Computed values

crystal	method	remark	E_b of the adatom relative to the free atom (negative = bound) [eV]
Cr adatom on Ta(100)	RPBE	the same calculation in r2SCAN+rVV10 missed its lab check on metal adatoms; functionals disagree on its spin	-2.935